Simulation summary

According to PBEsol, a kink in the step along [-111] on the (211) surface of W [Im-3m] (unreconstructed, from the vicinal (15 7 10) surface with kinks 8.2 Å apart and terraces 11.7 Å wide) (remark: not checked against measurements; not converged with the slab's thickness or the k-mesh; depends on the convention for the step's length, here its perpendicular projection) has a kink energy of one of the two inequivalent kinks of 346 meV.
According to LAK on r2SCAN geometries, a Zn atom (bonded to 3 O; to 4 O without the defect; 2.70 Å from the defect) at an O vacancy holding one H (charge -1; as H on metal; the missing O was bonded to 1 In, 1 Ga and 2 Zn; nearest metals Ga at 1.8 Å, Zn at 2.1 Å, In at 2.4 Å, Zn at 2.7 Å and Ga at 3.2 Å) in amorphous 3:2:1 indium-gallium-zinc oxide (remark: such values missed their lab check; a learned potential made the glass; it may ionize in a larger cell; metals trap two of the electrons, and in HSE06 such forms are almost never as stable as charge +1) has a ⁶⁷Zn NQCC (C_Q) of 55.1 MHz.
According to PBEsol on HSE06 geometries, Mo on Al's site in wurtzite AlN [P63mc] (charge 0, spin 1/2, about Cs symmetry, nucleus: Al with 4 N at 1.87 to 1.91 Å, 2.84 Å from the atom with the most spin, mean of 2 alike) (remark: the ground state is unsure) has a ²⁷Al quadrupolar coupling constant of -3.55 MHz and a local spin population from Voronoi analysis of 0.012 electrons.
At the r2SCAN level, O on P's site next to a vacancy of Ga in zinc-blende GaP [F-43m] (charge -2, C3v symmetry, local vibrational mode: the 2nd highest of 2, in a phonon gap) (remark: its lab check passed, but had no case like this; the cell may be too small) shows an ω_harm of 278 cm^-1, a harmonic vibrational frequency (64-site supercell, single k-point) of 274 cm^-1 and a harmonic vibrational frequency with ¹⁸O substituted for ¹⁶O at the defect O atom of 269 cm^-1.
According to r2SCAN, niobium trialuminide [I4/mmm] (D0₂₂, [111] uniaxial-stress tension (transverse and shear stresses zero)) has a deformation energy ΔE at 1% strain in tension of 1.3 meV/atom, a deformation energy ΔE at 2.5% strain in tension of 8.0 meV/atom, a deformation energy ΔE at 5% strain in tension of 30.0 meV/atom, a deformation energy ΔE at 7.5% strain in tension of 63.5 meV/atom, a deformation energy ΔE at 10% strain in tension of 106.1 meV/atom and a deformation energy ΔE at 12.5% strain in tension of 155.4 meV/atom.
At the r2SCAN+rVV10 with HSE06 band edges level, Bi on Al's site in Al4Sb3As [P-43m] (an ordered alloy) (remark: a charge may not be stable) shows a highest thermodynamically stable charge state of 2 e.
According to rev-vdW-DF2, the surface reaction Ru(CH2CHCHCH2)(CO)3(ads) → Ru(CO)3(ads) + CH2CHCHCH2(ads) on NH-covered Ru(0001) (7.5 NH per nm²) (slab area 1.59 × 10⁻¹⁴ cm² per cell) (remark: this method missed its lab check on clean surfaces' barriers; the layer has a lower arrangement that the search missed; no saddle, and the path may rise further) has an apparent activation energy along the proposed path, relative to the reactant in the gas phase of -1.68 eV.
According to HSE06 on r2SCAN+rVV10 geometries, strontium-doped Hf0.5Zr0.5O2 in the polar Pca2_1 phase, Sr on 6.25% of cation sites with compensating V_O on 3.12% of O sites (uniform cation-plane-crossing switching path through Pbcm (oxygen crosses), (111) film, ε_biax = 0%, one quasirandom Hf15Zr15Sr2O62 cell) (remark: not checked against measurements) has a polarisation switching barrier of 153.6 meV per formula unit.
According to HSE06, Mn migration by the interstitial mechanism in cubic Y2O3 [Ia-3] (path: the lowest for long-range travel, charge +3) (remark: depends on the cell's size; not checked against measurements) has an E_mig of 1.11 eV.
At the HSE06 on r2SCAN geometries level, an O atom (bonded to 3 Ga; 2.65 Å from the defect) at an O vacancy (charge 0; the missing O was bonded to 1 In and 2 Ga; nearest metals Ga at 1.6 Å, Ga at 2.1 Å, In at 2.2 Å, Ga at 3.0 Å and Ga at 3.3 Å) in amorphous In-Ga oxide (In:Ga = 1:5) (remark: such values missed their lab check; a learned potential made the glass) shows a C_Q(¹⁷O) of 6.03 MHz.
At the PBEsol on HSE06 geometries level, Ti incorporated on the Mg sublattice adjacent to F incorporated on the O sublattice in magnesium oxide [Fm-3m] (charge 0, spin 3/2, about Cs symmetry, nucleus: O with 6 Mg at 2.09 to 2.11 Å, 3.58 Å from the atom with the most spin) shows a ¹⁷O isotropic hyperfine coupling constant of -17.1 MHz, an anisotropic ¹⁷O hyperfine coupling constant b (A∥ = a + 2b) of -1.03 MHz, a ¹⁷O quadrupole coupling constant of 0.33 MHz and a local spin population from Voronoi analysis of 0.029 electrons.
According to HSE06, a Zn vacancy defect adjacent to Ag incorporated on the Zn sublattice in wurtzite zinc oxide (charge +1, spin 1, about C1 symmetry, nucleus: O with 3 Zn at 2.01 Å, with the most spin) (remark: the ground state is unsure) has a ¹⁷O principal hyperfine coupling constant (smallest in magnitude) of 36.2 MHz, a ¹⁷O A-tensor eigenvalue of intermediate magnitude of 36.5 MHz, a ¹⁷O principal hyperfine coupling constant (largest in magnitude) of -154 MHz and a core spin-polarisation contribution to A_iso(¹⁷O) of 54.7 MHz.
According to rev-vdW-DF2, an ordered monolayer of the phosphonic acid C8H19O3P (R-PO(OH)2 → RPO3H* + H*, R = octyl, H* on a surface anion) on β-Ga2O3, clean (010) surface (remark: this kind of calculation missed its lab check; at one density or more, protons moved, so the layer isn't quite the equation's product; at one density or more, includes a rearrangement of the surface) has a molecular areal density of lowest energy per molecule (candidates 1.46, 2.91 and 4.37) of 1.46 molecules/nm².
According to HSE06, H_i in the interfacial region of SiO2 on Si(110) (on the a-SiO2 side, 4.4 Å from interface 1, bonds: 1 O at charge +1, 1 Si at charge -1) (remark: one site in one model; shallow levels aren't counted; its rebonding leaves an atom further out short of a bond; its depth differs with its charge) has a stable charge state at the Si VBM of 1 e and a defect charge state with the Fermi level at the Si conduction band edge of -1 e.
At the r2SCAN level, an O atom (bonded to 4 Zn; 2.71 Å from the defect) at an O vacancy holding two H (charge +2; as one H on metal and a hydroxyl; the missing O was bonded to 1 Ga and 3 Zn; nearest metals Ga at 1.7 Å, Zn at 2.3 Å, Zn at 2.8 Å, Zn at 3.0 Å and Zn at 3.4 Å) in amorphous Ga-Zn-O with Ga:Zn = 1:2 (remark: such values missed their lab check; a learned potential made the glass; the sign means little, as η is near 1) shows a C_Q(¹⁷O) of 1.17 MHz and an EFG asymmetry parameter η of 0.93.
At the rev-vdW-DF2//r2SCAN+rVV10 level, S-covered Au(100) at a coverage of 8.9 S atoms/nm², starting from the clean surface (periodic surface cell, 1.34 nm² in area) (remark: a rebuilt layer, which a real surface needn't reach; r2SCAN+rVV10 missed its lab check on level shifts) shows a φ of 5.79 eV and a ΔWF vs. unmodified surface of 0.49 eV.
At the harmonic transition-state theory on optB88-vdW//rev-vdW-DF2 level, the reaction Ni(CH2CHCH2)(Cp)* → Ni(CH2CHCH)(Cp)* + H* on Ni-terminated δ-Ni2Si(100) (axes b < a < c) precovered with 2.9 N(CH3)2 per nm² (slab area 1.05 × 10⁻¹⁴ cm² per cell) (remark: the same calculation in rev-vdW-DF2 missed its lab check on clean surfaces' barriers; the layer rearranges into a higher form than its reference, and a lower one may exist; an adsorbate's ring lies on the surface, and has nearly left its metal; the surface itself rearranges; may be too fast, as any rise to the separated fragments isn't counted) shows a 200 °C forward rate constant, log10(k/s⁻¹) of 6.6, a 300 °C forward rate constant, log10(k/s⁻¹) of 7.8 and a 400 °C forward rate constant, log10(k/s⁻¹) of 8.6.
At the transition-state theory on rev-vdW-DF2//r2SCAN+rVV10 level, the reaction O-H* + O-Zr(NMe2)3* → (O)2Zr(NMe2)2* + HNMe2 (later ligand exchange; following O-H* + Zr(NMe2)4 → O-Zr(NMe2)3* + HNMe2; the grafted Zr is bonded to two O and one OH of the surface) on monoclinic HfO2(001) hydroxylated to 7.6 bridging OH/nm² (simulation box cross-sectional area: 1.06 nm2) (remark: r2SCAN+rVV10 missed its lab check on barriers) shows a common logarithm of the barrier-crossing rate coefficient in s⁻¹ at 100 °C of 7.5, a common logarithm of the barrier-crossing rate coefficient in s⁻¹ at 200 °C of 8.5, a common logarithm of the barrier-crossing rate coefficient in s⁻¹ at 300 °C of 9.2 and a common logarithm of the barrier-crossing rate coefficient in s⁻¹ at 400 °C of 9.6.
According to r2SCAN+rVV10//rev-vdW-DF2, SiBr3I adsorbed on the Si-terminated Mo5Si3(110) surface (remark: the same calculation in rev-vdW-DF2 missed its lab check) has an adsorption energy ΔE_ads (exothermic negative) of -0.77 eV and an energy of formation from HBr(g), SiH4(g), HI(g) and H2(g) of -3.79 eV.
At the HSE06 level, interstitial H near the interfaces of the ZrO2/SiO2/Si(001) structure (interface 2 (first one between SiO2 and ZrO2), 2.4 Å into a-ZrO2, bonded to 1 O (charge +1) or 2 Zr (charge -1)) (remark: one site in one model; the H stays a proton, with its electrons on the stack's own atoms; not converged with the cell's size; this method missed its lab check) shows a U_eff = E(q+1) + E(q−1) − 2E(q) at q = 0 of -1.08 eV.
According to ωB97M-V//r2SCAN+rVV10, the reaction Hf* + 4 F* + en(g) → Hf vacancy + HfF4(en)(g) (en = ethylenediamine) at a top Hf atom (originally bonded to 6 F) on HfF4(100) (1.52 nm² cell) (remark: not checked against measurements) has a ΔE_overall per atom removed of 1.65 eV.
According to r2SCAN-D4/SMD//B3LYP-D4 with no outer waters, the aqueous conversion of [Co(C6H8N3O2)(H2O)3]⁺ (octahedral, quartet, ligand bound by 1 amine N, 1 carboxyl O and 1 ring N, protonated at ring N) to [Co(C6H8N3O2)(H2O)4]⁺ (octahedral, quartet, ligand bound by 1 amine N and 1 ring N, protonated at ring N) (balanced by liquid water; ligand, in any protonation state: L-histidinate) (remark: not checked against measurements) has a change in standard Gibbs free energy at 25 °C of 19.7 kJ/mol.
At the harmonic transition-state theory on r2SCAN+rVV10//rev-vdW-DF2 level, the reaction NiCp(NO)* → Ni(Cp)* + NO* on Al-terminated NiAl(100) (remark: the same calculation in rev-vdW-DF2 missed its lab check on barriers; an adsorbate's ring lies on the surface, and has nearly left its metal; it probably has a faster way to split; no saddle, as the path falls straight to the products) shows a 200 °C forward rate constant, log10(k/s⁻¹) of 11.3, a 300 °C forward rate constant, log10(k/s⁻¹) of 11.5 and a 400 °C forward rate constant, log10(k/s⁻¹) of 11.7.
At the HSE06-D3//r2SCAN+rVV10 level, CHF3 on the bare (0001) facet of hexagonal La2O3 (non-dissociative adsorption, θ = 0.83 nm⁻²) (remark: not checked against measurements) shows an adsorbate binding energy E_b (more negative = stronger binding) of -0.35 eV.